Computed values

formula, space group, method, result
tetragonal LaSi₂TaO₈, I-4m2, MACE-MPA-0 (machine-learned potential), volume 12 Å³/atom
rhombohedral Na₄PtPdF₁₂, R-3m, DFT (PBE), mean electron effective mass 2.63 m_e